Computed values

According to r²SCAN+rVV10, tetragonal-phase (P4mm) BaTiO3(001) with SrO-terminated SrRuO3(001) top and bottom contacts shorted together (17 cation planes with TiO2 outermost, ε_biaxial = -2%, SrRuO3 (Pm-3m perovskite) strained to the film's in-plane cell, sharp-interface monodomain model) (remark: this method missed its lab check; sensitive to spin; a band edge is near the Fermi level in r2SCAN+rVV10, so carriers may spill into the film; includes any change in the interface's bonding) has an electron barrier with polarization pointing away from the electrode minus that with it pointing toward the electrode of 1.24 eV, an n-type SBH difference between polarization states (away from minus toward the electrode, scaled to large film thickness) of 1.68 eV and an effective interfacial screening length of 0.166 Å.
At the scalar-relativistic r²SCAN level, a neutral Ne atom interacting with a neutral Si atom in vacuum (ΔE = E_pair − ΣE_atom, lowest electronic state identified) (remark: not checked against measurements) shows a V(r = 1.4 Å) of 4.947 eV, a V(r = 1.5 Å) of 3.351 eV, a V(r = 1.6 Å) of 2.310 eV, a V(r = 1.8 Å) of 1.128 eV, a V(r = 2 Å) of 0.549 eV and a V(r = 2.2 Å) of 0.253 eV.
According to ωB97M-V//r²SCAN+rVV10, the reaction O-[C3H9Si]* + RuCpEt(CO)2 → O-Ru(C5H5)(CO)2* + [C3H9Si]Et (RuCpEt(CO)2 = dicarbonyl(cyclopentadienyl)(ethyl)ruthenium) at a full inhibitor layer of (dimethylamino)trimethylsilane (bound by SiMe3(NMe2) + H* → SiC3H9* + C2H7N; 2.8 per nm²), less one molecule per cell, on a-SiO2 (4.1 OH/nm²) (cell footprint 1.45 nm²) (remark: not checked against measurements; from a constrained structure, not a true saddle; one patch of a glass that a learned potential made; the slab has a lower form) has an E_TS − E(separated reactants) of 4.18 eV and an activation energy from the adsorbed state of 4.95 eV.
According to transition-state theory on rev-vdW-DF2//r²SCAN+rVV10, bis(cyclopentadienyl)dihydridomolybdenum adsorbed on a full inhibitor layer of acetylacetone (enol) (bound by Hacac → C5H7O2* + ½ H2; 2.7 per nm²), less one molecule per cell, on clean (110) facet of W (1.48 nm² surface unit cell, gas-phase pressure of 10 Pa) (remark: not checked against measurements; with estimated vibrations) has a log₁₀ of the equilibrium fractional surface coverage of the undissociated molecule at 250 °C, reactions excluded of 0.0.
According to r²SCAN+rVV10, the 180-degree domain wall on (10-10) in R3c-phase LiNbO3 (X domain wall under a biaxial strain of -1% normal to the polar axis) has a wall width 2ξ of a tanh profile of 2.0 Å.
At the RPBE level, the (43-73) twin in WC-type TaN (remark: not checked against measurements) shows a grain-boundary energy, γ_GB of 2.365 J/m².
According to harmonic transition-state theory on r²SCAN+rVV10//rev-vdW-DF2, the bond scission of adsorbed Al(CH3)ClF that gives AlClF* and CH3* on the Al-terminated (100) surface of RuAl (remark: the same calculation in rev-vdW-DF2 missed its lab check on barriers; no saddle, as the path falls straight to the products) has a log10 k_f(200 °C) in s⁻¹ of -2.7, a log10 k_f(300 °C) in s⁻¹ of 0.0, a log10 k_f(400 °C) in s⁻¹ of 2.0, a log10(k_rev/s⁻¹) at 300 °C, per site at unit coverages of 8.8 and a log10 of the fraction of gas-phase collisions with the surface that lead to reaction at 300 °C of 0.0.
At the HSE06 on r²SCAN geometries level, an O atom (bonded to 1 In and 2 Ga; 3.94 Å from the defect) at interstitial H (charge +1; as a hydroxyl; nearest metals In at 2.7 Å, In at 2.8 Å, In at 2.8 Å, In at 3.0 Å and In at 3.0 Å) in In-Ga-O in the amorphous phase (In:Ga at. ratio 3:1) (remark: such values missed their lab check; a learned potential made the glass; includes a lasting rearrangement of the glass) shows a ¹⁷O quadrupole coupling constant (C_Q) of 6.22 MHz.
According to r²SCAN, a near-interface C dangling bond with three Si neighbours in SiO2 on the polar 4H-SiC surfaces (0.8 Å into the 4H-SiC from interface 2, the C face, (000-1), of 4H-SiC against SiO2, total charge 0, reaction: C• + H2 → C-H + H) (remark: one path at one site in one model; the same calculation in HSE06 missed its lab check) has an E_IS − E(DB⁰) − E(H2, gas) of 0.60 eV, a transition-state energy relative to the isolated neutral dangling bond and gas-phase H2 of 0.66 eV and a ΔE of reaction, isolated reactants to isolated products of 0.26 eV.
At the DLPNO-CCSD(T)/CBS//B3LYP-D4 plus ωB97M-V/SMD solvation level, hydrolytic Si–N scission by liquid H2O in a Si(NH2)3-N(SiH3)2 cluster representing silicon nitride (3 additional explicit water molecules, pure water, associative mechanism) (remark: this method missed its lab check; in ωB97M-V/SMD it lies below a neighboring minimum, so is no barrier from that side) shows a relative Gibbs energy of TS2 (hydrogen transfer, 25 °C, separated reactants as zero) of 60.9 kJ mol⁻¹.
At the rev-vdW-DF2 level, AlHMe2 adsorbed on bare NiSi(010), in the setting Pnma, whose b is the shortest axis (coverage 0.89 per nm², intact) (remark: may include a relaxation of the slab itself; partly dissociated, with a bond stretched by over 18%; the thin slab distorts; the surface is metastable, as it has a lower form; at best metastable, as a reacted form is lower in r2SCAN+rVV10) shows a shortest bond from adsorbate H to surface Si of 1.56 Å.
At the DD-RSH-CAM level, Na on Ga's site in wurtzite GaN (space group P63mc) shows a trap level E_t − E_v (+1/0) of 1.02 eV, a trap depth E_c − E_t (+1/0) of 2.61 eV, a trap level E_t − E_v (0/−1) of 1.31 eV, a trap depth E_c − E_t (0/−1) of 2.32 eV, a trap level E_t − E_v (−1/−2) of 1.64 eV and a trap depth E_c − E_t (−1/−2) of 2.00 eV.
At the HSE06 ΔSCF on r²SCAN geometries level, an O atom (neighbours Ga at 1.85 Å (which has 4 O), Ga at 1.88 Å (4 O), In at 2.11 Å (5 O); 2.6 Å from the defect) at an O vacancy holding one H (charge -1; as H on metal; the missing O was bonded to 2 In and 1 Ga; nearest metals Ga at 2.0 Å, In at 2.6 Å, In at 2.9 Å, Ga at 2.9 Å and Zn at 3.3 Å) in a-InGaZnO4 at a low density of 5.53 g/cm³ (remark: not checked against measurements; a learned potential made the glass; metals trap two of the electrons, and in HSE06 such forms are almost never as stable as charge +1; without the cell's charged background, about 0.2 eV higher per unit of positive charge) shows a ΔE_B(O 1s) with respect to the pristine-film O average of 0.25 eV.
According to r²SCAN, an O atom (neighbours Zn at 1.91 Å (which has 4 O), Zn at 1.92 Å (3 O), In at 2.07 Å (5 O); 2.58 Å from the defect) at interstitial H (charge 0; as H on metal; nearest metals Zn at 1.7 Å, Zn at 1.8 Å, Ga at 2.9 Å, In at 3.0 Å and Zn at 3.1 Å) in amorphous InGaZnO_x (In/Ga/Zn molar ratio 5/1/6) (remark: a learned potential made the glass; the structure isn't a minimum in HSE06; this form is never the stable one in HSE06) has an isotropic hyperfine interaction constant of the ¹⁷O nucleus of -15.9 MHz, a ¹⁷O hyperfine coupling A_xx (smallest-magnitude principal value) of 1.1 MHz, a ¹⁷O hyperfine coupling A_yy (intermediate-magnitude principal value) of 1.2 MHz and a ¹⁷O HFC tensor principal value of greatest magnitude of -49.9 MHz.
At the ωB97M-V//ωB97X-D3(BJ) level, the gas-phase dissociation GeCl2(OtBu) → GeCl(OtBu) + Cl (remark: not checked against measurements) shows a bond dissociation energy (BDE) at 0 K of 1.85 eV.
According to DD-RSH-CAM, a Cu dopant on a Zr site in ordered Hf0.5Zr0.5O2 (space group P-1) (alloy with ordered site occupancies) (remark: less sure for a partly filled d or f shell; the carriers may be the host's own; a charge may not be stable; this method missed its lab check) has a trap level E_t − E_v (+3/+1) of 1.09 eV and a trap depth E_c − E_t (+3/+1) of 5.43 eV.
At the RPBE//r²SCAN+rVV10 level, the reaction Hf(C2H5)3* + F* → Hf vacancy + HfF(C2H5)3(g) at a top Hf atom (originally bonded to 5 F and 1 O) on amorphous HfO2 with 6.7 F per nm² (1.19 nm² cell) (remark: not checked against measurements; one patch of a glass that a learned potential made; the surface is metastable, as it has a lower form) shows an E_des of the etch product of 0.28 eV.
At the rev-vdW-DF2 level, SiHN(CH3)2* → N(CH3)2* + SiH* on Co/Si-terminated CoSi(100) (remark: not checked against measurements) shows an energy change of the surface reaction, each species adsorbed on its own of 0.21 eV.
According to optB88-vdW//rev-vdW-DF2, the reaction Me-amd* → CH3NC(CH3)NCH2* + H* on Ru(10-11) (Me-amd: N,N'-dimethylacetamidinate) (remark: the same calculation in rev-vdW-DF2 missed its lab check) has an activation barrier relative to the adsorbed reactant of 0.76 eV.
According to HSE06, a Hf dopant on a Mg site in normal spinel magnesium aluminium oxide (remark: a further charge may be stable) has a highest stable charge state of 2 e and a lowest stable charge state of 0.00 e.
At the ωB97M-V//PBE0-D3(BJ) level, the gas-phase reaction Zn(NEtMe)2 → ZnH(NEtMe) + MeN=CHMe (remark: not checked against measurements) shows an enthalpy of activation, ΔH‡, at T = 298 K for one step of 169.3 kJ mol⁻¹, a one-step free-energy barrier, ΔG‡, at T = 298 K and p = 1 bar of 171 kJ mol⁻¹, a one-step free-energy barrier, ΔG‡, at T = 500 K and p = 1 bar of 171 kJ mol⁻¹ and a one-step free-energy barrier, ΔG‡, at T = 700 K and p = 1 bar of 171 kJ mol⁻¹.
At the RPBE//rev-vdW-DF2 level, HfN adsorbed on Hf/N-terminated HfN(100) (remark: the same calculation in rev-vdW-DF2 missed its lab check; the program warned about an electronic state) shows an E_form (ref. Hf(s), NH3(g), H2(g)) of 0.78 eV.
According to B3LYP-D4/C-PCM, the wet chemical oxidation of the Ge-Si bond in SiGe (cluster model GeH2(SiH3)-SiH3) by aqueous HOCl (etchant conc. 1 M, single-step oxidation, 3 added explicit H₂O) (remark: this method missed its lab check; ωB97M-V's barriers for Ge and SiGe are far above those from measured etch rates) has a Gibbs free energy rise ΔG (25 °C, between the two barrier-defining points of ωB97M-V) of 91.3 kJ mol⁻¹.
According to r²SCAN ΔSCF on r²SCAN+rVV10 geometries, a C atom (bonded to O, and to Al of the surface) of intact adsorbed CO on bare AlN(10-10) (coverage 1.08 per nm²) (remark: not checked against measurements) has a C 1s initial-state shift vs. O-bound C in CO(g) of 1.05 eV.